PBEsol on HSE06 geometries gives the (As_N + B_Ga) complex in GaN (charge +1, spin 1/2, about Cs symmetry, nucleus: Ga with 4 N at 1.93 to 2.01 Å, 4.77 Å from the atom with the most spin, mean of 2 alike) a ⁶⁹Ga quadrupole coupling constant of 16.9 MHz and a Voronoi atomic spin population ρ of 0.011 electrons.